Relaxed structures from a DFT study of Si on C's site near the interface of nitrided SiO2 on the polar faces of 4H-SiC

They can include metastable forms and reference structures, such as a clean host or a free molecule. Learned potentials proposed many of the starting structures, and made any amorphous part.

A periodic cell (C165H6N26O124Si245, charge -2), relaxed in HSE06:
566
Lattice="10.6704 11.089 0 -11.524 11.089 0 -0.4669 -0.38 26.8402" pbc="T T T"
Si 5.035 7.918 0.281
C -3.513 11.786 0.576
C 7.589 11.838 0.556
C 0.236 7.97 0.7
N 5.424 9.651 0.678
C -9.478 13.175 0.724
C 1.627 13.154 0.736
C 2.876 18.395 0.715
C -0.216 19.046 0.697
C -0.944 2.981 0.815
C -4.753 6.538 0.769
C -1.365 14.027 0.831
C 1.238 5.101 0.926
N -2.7 8.795 0.923
N 8.403 8.838 0.901
N -5.676 9.581 0.899
N -0.532 10.978 0.939
N 10.567 10.998 0.922
N 4.6 12.508 0.94
C 0.791 16.163 0.893
N -1.836 5.839 1.032
N -8.63 10.269 0.968
N 2.474 10.272 0.965
N -6.496 12.495 0.956
N -4.352 14.672 1.022
N 6.683 14.726 0.997
N -7.351 15.413 0.969
N 3.776 15.398 0.997
N -2.302 16.935 1.032
Si -5.634 15.996 1.065
C 6.212 6.849 1.166
C 3.525 7.42 1.154
Si 7.117 10.037 1.235
Si -6.058 7.874 1.315
Si -1.021 9.296 1.346
Si -3.972 10.014 1.286
Si 4.155 10.781 1.344
Si -1.774 12.227 1.342
Si 9.329 12.26 1.323
Si 1.576 19.658 1.347
Si -1.46 20.405 1.316
Si 2.993 5.597 1.441
Si -3.032 7.089 1.42
Si 2.067 8.548 1.368
Si -6.939 10.79 1.389
Si -9.927 11.442 1.381
Si 1.172 11.415 1.394
Si -4.813 13.017 1.388
Si 6.272 13.021 1.37
Si -7.742 13.737 1.379
Si 3.35 13.699 1.385
Si 0.358 14.428 1.448
Si 0.793 3.375 1.452
Si -2.301 4.163 1.455
Si -0.134 6.272 1.486
Si -2.736 15.229 1.464
Si 5.427 15.888 1.459
Si 2.524 16.624 1.452
Si -0.606 17.352 1.492
Si -3.517 18.232 1.457
Si 4.988 7.637 2.727
C -6.093 7.785 3.224
C -3.964 10.027 3.213
C 7.163 10.081 3.17
C 4.15 10.785 3.24
C -1.829 12.229 3.243
C 9.278 12.246 3.226
C -5.62 15.838 3.242
C 1.581 19.598 3.244
C -1.372 20.345 3.227
C 0.739 3.323 3.317
C -2.256 4.1 3.321
C 2.836 5.503 3.332
C -0.12 6.303 3.344
C -3.113 7.063 3.298
C 1.904 8.537 3.266
C -0.996 9.261 3.251
C -6.944 10.741 3.273
C -9.93 11.482 3.27
C 1.158 11.483 3.278
C -4.788 12.915 3.269
C 6.296 12.964 3.259
C -7.8 13.685 3.275
C 3.294 13.711 3.278
C 0.336 14.434 3.315
C -2.663 15.183 3.328
C 5.441 15.932 3.323
C 2.474 16.668 3.317
C -0.509 17.383 3.34
C -3.436 18.151 3.325
Si 8.855 10.512 3.835
Si 0.308 1.613 3.896
Si 2.44 3.813 3.926
Si -0.538 4.572 3.932
Si -3.528 5.338 3.934
Si 4.575 5.851 3.937
Si 1.605 6.792 3.92
Si -1.402 7.55 3.922
Si -4.387 8.303 3.877
Si 6.82 8.321 3.874
Si -7.377 9.019 3.877
Si 3.625 9.065 3.863
Si 0.693 9.757 3.901
Si -2.266 10.499 3.869
Si -5.236 11.227 3.896
Si 5.86 11.238 3.876
Si -8.221 11.975 3.9
Si 2.872 11.984 3.89
Si -0.117 12.706 3.9
Si -3.106 13.453 3.902
Si 7.994 13.454 3.898
Si -6.058 14.178 3.872
Si 5.011 14.192 3.908
Si 2.037 14.936 3.927
Si -0.962 15.662 3.938
Si -3.98 16.418 3.901
Si 4.17 17.164 3.921
Si 1.185 17.887 3.919
Si -1.784 18.634 3.929
Si 0.312 20.845 3.882
C 0.306 1.611 5.792
C 2.449 3.828 5.817
C -0.54 4.576 5.816
C -3.532 5.332 5.817
C 4.588 6.044 5.82
C 1.596 6.799 5.817
C -1.405 7.546 5.811
C -4.395 8.288 5.787
C 6.72 8.299 5.792
C -7.378 9.011 5.786
C 3.709 9.023 5.787
C 0.721 9.752 5.798
C -2.261 10.491 5.776
C 8.845 10.49 5.753
C -5.242 11.228 5.799
C 5.858 11.234 5.785
C -8.225 11.967 5.798
C 2.872 11.973 5.791
C -0.12 12.708 5.794
C -3.104 13.448 5.799
C 7.994 13.447 5.794
C -6.081 14.18 5.789
C 5.015 14.191 5.799
C 2.03 14.934 5.812
C -0.962 15.669 5.819
C -3.958 16.424 5.806
C 4.164 17.16 5.808
C 1.175 17.889 5.812
C -1.809 18.637 5.816
C 0.313 20.835 5.783
Si 0.744 3.338 6.414
Si -2.254 4.09 6.408
Si 2.882 5.561 6.416
Si -0.117 6.313 6.412
Si -3.111 7.057 6.425
Si -6.095 7.792 6.423
Si 5.003 7.785 6.378
Si 2.012 8.525 6.422
Si -0.978 9.269 6.421
Si -3.964 10.005 6.415
Si 7.14 10.006 6.406
Si -6.949 10.736 6.416
Si 4.147 10.735 6.409
Si -9.932 11.467 6.4
Si 1.162 11.469 6.4
Si -1.829 12.21 6.399
Si 9.27 12.203 6.393
Si -4.812 12.956 6.415
Si 6.288 12.952 6.413
Si -7.782 13.695 6.408
Si 3.31 13.696 6.411
Si 0.316 14.434 6.414
Si -2.687 15.187 6.401
Si -5.658 15.908 6.419
Si 5.435 15.919 6.425
Si 2.459 16.661 6.421
Si -0.541 17.402 6.419
Si -3.53 18.146 6.412
Si 1.59 19.611 6.426
Si -1.396 20.357 6.411
C -1.403 1.109 8.277
C 0.739 3.341 8.3
C -2.265 4.094 8.284
C -5.244 4.827 8.317
C 2.881 5.564 8.301
C -0.129 6.314 8.293
C -3.112 7.05 8.32
C -6.1 7.783 8.318
C 4.999 7.782 8.295
C -9.086 8.518 8.328
C 2.009 8.518 8.326
C -0.976 9.267 8.316
C -3.966 9.999 8.311
C 7.134 10.005 8.306
C -6.953 10.731 8.318
C 4.147 10.736 8.313
C -9.934 11.459 8.285
C 1.165 11.463 8.284
C -1.828 12.2 8.281
C -4.811 12.955 8.312
C 6.285 12.958 8.309
C -7.783 13.696 8.295
C 3.313 13.699 8.294
C 0.317 14.433 8.3
C -2.69 15.185 8.282
C -5.666 15.91 8.316
C 2.458 16.658 8.302
C -0.551 17.404 8.298
C -3.533 18.139 8.315
C -1.398 20.359 8.311
Si -1 2.842 8.864
Si -3.961 3.598 8.933
Si 1.169 5.101 8.887
Si -1.824 5.81 8.93
Si -4.821 6.552 8.944
Si 3.297 7.284 8.943
Si 0.297 8.027 8.948
Si -2.68 8.778 8.94
Si -5.673 9.5 8.947
Si 5.425 9.496 8.932
Si 2.437 10.241 8.947
Si -11.635 10.991 8.933
Si -0.537 10.991 8.932
Si -3.532 11.724 8.932
Si 7.565 11.724 8.932
Si -6.52 12.46 8.937
Si 4.577 12.46 8.935
Si -9.482 13.173 8.884
Si 1.615 13.174 8.885
Si -1.427 13.934 8.863
Si -4.386 14.686 8.933
Si -7.372 15.42 8.941
Si 3.723 15.421 8.947
Si 0.743 16.191 8.891
Si -2.251 16.899 8.93
Si -5.247 17.641 8.93
Si -3.107 19.867 8.933
Si -7.805 7.286 8.957
Si -8.663 10.241 8.954
Si -0.131 19.118 8.951
C -1.012 2.839 10.715
C -9.475 13.159 10.747
C 1.623 13.162 10.747
C -1.436 13.929 10.715
C -3.957 3.603 10.831
C 1.167 5.112 10.75
C -1.824 5.804 10.834
C -4.821 6.549 10.842
C -2.68 8.783 10.834
C -5.681 9.486 10.85
C 5.417 9.487 10.839
C -11.631 10.997 10.842
C -0.532 10.998 10.839
C -3.532 11.725 10.832
C 7.564 11.728 10.832
C -6.528 12.456 10.835
C 4.57 12.461 10.832
C -4.381 14.689 10.831
C 0.742 16.202 10.754
C -2.249 16.893 10.836
C -5.245 17.638 10.833
C -3.106 19.873 10.832
C -7.816 7.274 10.867
C 3.284 7.274 10.855
C 0.281 8.022 10.858
C -8.673 10.232 10.869
C 2.427 10.235 10.86
C -7.373 15.42 10.853
C 3.722 15.423 10.858
C -0.146 19.111 10.863
Si 0.734 3.339 11.136
Si 0.308 14.428 11.138
Si -1.387 1.149 11.433
Si -2.23 4.068 11.435
Si -3.105 7.052 11.43
Si -3.975 10.003 11.448
Si 7.121 10.004 11.444
Si 4.143 10.729 11.449
Si -1.812 12.237 11.431
Si -4.821 12.966 11.434
Si 6.275 12.967 11.435
Si -2.656 15.156 11.435
Si -3.532 18.141 11.427
Si -5.231 4.826 11.475
Si 2.849 5.545 11.478
Si -0.12 6.281 11.481
Si -6.111 7.755 11.493
Si 4.989 7.754 11.481
Si -9.112 8.498 11.487
Si 1.988 8.5 11.472
Si -0.976 9.286 11.467
Si -6.956 10.728 11.458
Si -9.933 11.488 11.498
Si 1.167 11.489 11.494
Si -7.816 13.694 11.453
Si 3.281 13.694 11.456
Si -5.656 15.915 11.468
Si 2.418 16.634 11.488
Si -0.547 17.37 11.486
Si -1.405 20.374 11.473
C 0.732 3.332 12.861
C 0.306 14.421 12.863
C -1.371 1.176 13.335
C -3.099 7.064 13.293
C -3.986 10.011 13.335
C 7.109 10.013 13.333
C 4.137 10.715 13.341
C -1.797 12.264 13.333
C -4.84 12.975 13.304
C 6.257 12.978 13.307
C -3.527 18.151 13.295
C -2.195 4.055 13.358
C -5.195 4.833 13.392
C 2.824 5.505 13.417
C -0.131 6.257 13.434
C -6.131 7.721 13.419
C 4.968 7.722 13.407
C -9.133 8.483 13.377
C 1.967 8.489 13.358
C -0.985 9.319 13.377
C -6.962 10.709 13.35
C -7.837 13.705 13.363
C 3.26 13.705 13.366
C -2.622 15.141 13.358
C -5.619 15.923 13.386
C 2.393 16.593 13.428
C -0.56 17.343 13.443
C -1.414 20.404 13.387
C -9.935 11.508 13.49
C 1.164 11.51 13.482
Si 0.358 1.845 13.886
Si -2.692 2.361 13.923
Si 2.21 3.741 13.872
Si -0.374 4.388 13.889
Si -3.437 5.338 13.914
Si -1.421 7.592 13.946
Si -7.418 8.981 13.933
Si 3.683 8.985 13.912
Si -2.294 10.558 13.939
Si 8.8 10.558 13.939
Si -5.268 11.25 13.932
Si 5.827 11.253 13.933
Si -0.069 12.932 13.884
Si -3.119 13.448 13.923
Si 1.782 14.826 13.877
Si -0.802 15.473 13.891
Si -3.863 16.425 13.915
Si 4.55 5.961 14.046
Si -4.398 8.267 13.962
Si 6.697 8.268 13.958
Si -8.192 11.98 13.99
Si 2.906 11.979 13.991
Si -6.103 14.218 13.978
Si 4.992 14.217 13.985
Si -1.852 18.674 13.954
Si -6.552 5.959 14.053
Si 1.566 6.739 14.059
Si -10.381 9.743 14.067
Si 0.719 9.748 14.053
Si 1.131 17.818 14.086
C 0.736 3.307 15.174
C 0.307 14.39 15.176
H -4.383 8.265 15.442
H 6.71 8.266 15.438
O -3.163 5.478 15.528
O 3.483 8.943 15.534
O -3.584 16.554 15.532
O -2.716 2.191 15.563
O -7.621 8.926 15.558
O -2.546 10.74 15.576
O 8.542 10.742 15.574
O -7.887 12.058 15.611
O 3.206 12.056 15.615
O -3.139 13.276 15.563
O 4.545 5.664 15.688
N -1.605 7.806 15.658
N -5.222 11.495 15.673
N 5.867 11.501 15.677
N -6.146 14.189 15.74
N 4.937 14.188 15.75
O 4.097 16.747 15.693
N -2.03 18.87 15.67
N 1.625 6.803 15.833
N 0.737 9.435 15.799
N 0.306 20.508 15.815
N 1.184 17.872 15.873
Si -3.606 11.84 16.186
Si 7.485 11.844 16.184
H 0.723 3.28 16.262
Si -8.977 8.422 16.292
Si 2.127 8.44 16.267
Si -6.467 12.548 16.264
Si 4.62 12.548 16.279
H 0.292 14.361 16.264
Si -2.132 6.351 16.414
Si -2.555 17.417 16.431
O -0.765 5.463 16.655
Si -0.618 8.796 16.686
Si -6.515 15.573 16.725
Si 4.572 15.573 16.732
O -1.189 16.535 16.701
Si -1.051 19.865 16.694
Si 0.592 6.263 17.128
Si 0.155 17.343 17.192
O -4.991 5.187 17.692
O -2.906 6.799 17.73
O 0.021 7.684 17.689
O -5.415 16.259 17.713
O -0.42 18.771 17.728
O -8.532 8.399 17.825
O 2.594 8.427 17.791
O -1.277 9.719 17.838
O -3.627 11.942 17.767
O 7.468 11.947 17.765
O -7.602 14.991 17.823
O -3.321 17.854 17.757
O -1.737 20.793 17.824
O -6.628 12.572 17.873
O 4.46 12.582 17.893
O 3.505 14.999 17.857
O 1.133 5.652 18.544
Si -4.248 6.363 18.506
Si -4.661 17.423 18.538
O 0.658 16.732 18.635
O -5.173 7.679 18.695
O 5.944 7.652 18.734
Si -7.531 13.636 18.722
O 0.252 0.668 18.849
Si 3.563 13.641 18.759
O -0.181 11.779 18.902
O -9.016 13.046 18.936
O 2.071 13.064 18.962
Si 10.003 10.47 19.226
Si 2.444 8.85 19.326
O -5.104 10.329 19.315
O 6.001 10.315 19.299
O 2.041 10.414 19.332
Si -1.09 10.476 19.252
Si -3.925 11.447 19.268
Si 7.172 11.439 19.259
Si -8.666 8.83 19.36
O -9.07 10.394 19.358
Si -9.818 11.818 19.566
Si 1.286 11.822 19.593
Si -5.595 8.834 19.753
Si 5.508 8.827 19.761
O -2.558 10.788 19.769
O 8.546 10.793 19.761
O -3.694 5.814 19.907
Si 0.635 6.381 19.949
O -4.104 16.879 19.945
O -1.005 6.197 20.034
O 1.376 7.847 20.019
O -7.187 8.765 19.996
O 3.915 8.769 19.982
O -4.129 12.784 20.144
O 6.953 12.765 20.145
Si 0.208 17.442 20.067
O 0.967 18.901 20.097
O -6.869 13.795 20.169
O 4.186 13.789 20.231
O -1.43 17.279 20.22
O -0.387 9.833 20.6
O -0.816 20.918 20.576
Si -2.32 5.493 20.701
O -2.238 3.861 20.777
Si -2.78 16.562 20.818
O -2.665 14.934 20.893
O -4.906 8.457 21.153
O 6.198 8.492 21.174
O 1.05 11.92 21.203
O -10.095 11.952 21.166
Si -3.211 2.681 21.32
O 1.143 5.664 21.285
Si -3.67 13.748 21.372
O 0.741 16.726 21.424
Si -6.452 13.585 21.712
Si -10.882 10.69 21.843
Si 4.652 13.626 21.77
Si 0.227 10.673 21.876
O -5.06 14.406 21.926
O 6.077 14.386 21.912
O -2.537 6.06 22.18
O -3.431 10.339 22.183
O 7.613 10.47 22.155
O -6.06 12.069 22.156
O 4.894 12.09 22.249
O -3.099 17.087 22.302
O -2.427 1.863 22.475
Si -4.459 9.152 22.527
Si 6.669 9.226 22.518
O -2.937 12.873 22.518
O -7.719 13.961 22.609
O 3.501 14.205 22.723
O -0.564 0.071 22.779
O -9.829 9.93 22.811
O -0.981 11.186 22.791
Si 1.308 5.774 22.891
O 1.245 9.877 22.851
Si -2.55 11.383 23.032
Si 8.555 11.457 23.011
Si 0.82 16.849 23.034
O 2.518 6.84 23.201
O 1.645 4.241 23.267
O -5.718 9.773 23.317
O -3.743 8.067 23.429
O 7.493 8.195 23.401
O 5.416 9.769 23.366
Si -3.324 6.521 23.494
O 1.852 18.001 23.475
O -0.052 6.241 23.645
Si -6.205 11.284 23.57
Si 4.855 11.254 23.642
O 1.382 15.453 23.592
Si -3.847 17.704 23.578
O -4.664 5.631 23.704
Si 2.987 3.57 23.811
O -0.584 17.189 23.752
O -7.765 11.267 23.903
O -5.279 17.026 23.854
Si 2.74 14.722 24.043
O 3.333 11.064 24.064
Si -9.05 10.351 24.181
O 3.988 4.726 24.265
Si 2.005 10.179 24.265
O -6.526 7.261 24.601
O -2.9 11.063 24.591
O 8.195 11.157 24.57
Si -5.8 5.826 24.826
O -2.373 6.442 24.758
Si 2.648 7.175 24.802
Si -8.108 7.502 24.791
O -5.354 11.946 24.793
O 5.727 11.988 24.811
O 3.78 15.721 24.774
O -8.529 9.034 24.931
O -2.934 17.568 24.881
Si 5.154 5.532 24.959
O 2.398 8.778 24.962
O 2.228 13.549 25.03
O -8.965 13.634 24.979
Si -0.832 6.093 25.073
O -9.998 11.213 25.149
Si -1.424 17.113 25.142
O -0.086 2.107 25.228
O 1.09 11.139 25.192
O -0.453 13.212 25.237
O -2.803 2.429 25.36
O 4.366 7.048 25.389
O -3.205 13.418 25.359
O -0.968 4.497 25.452
Si -3.899 11.936 25.548
Si 7.197 12.018 25.537
O -1.521 15.529 25.489
O 1.855 6.125 25.602
Si 1.406 1.653 25.692
Si 1.018 12.683 25.703
Si -1.327 2.964 25.837
Si -1.758 13.969 25.859
O -0.446 7.277 26.147
O 2.155 17.795 26.148
O -0.728 18.222 26.141
O -5.013 5.9 26.224
O -5.826 15.818 26.184
H 0.37 15.782 26.644
H 0.838 4.754 26.681
